Computed values

| compound | space group | functional | result |
|---|---|---|---|
| C4H10TeS2Br4 | P1 | r²SCAN+rVV10 | conduction-band effective mass at 6° from the a axis 1.4 m_e; effective electron mass at 15° to the ab-plane normal 7.4 m_e; electron effective mass me* (17° off the b-axis) 22 m_e |
| RbTl4Cl5 | Immm | r²SCAN+rVV10 | electron mass parallel to the b-axis 0.41 m_e; conduction-band effective mass along a 0.46 m_e; electron effective mass me* along the c direction 3.6 m_e |